Simulation summary

r²SCAN run on Sb on Zr's site in amorphous ZrB2, mean over sites (remark: not checked against measurements; a learned potential made the glass; sites were chosen for an easy hop of the host's atom) finished: vacancy-mediated migration barrier into an adjacent Zr vacancy = 1.01 eV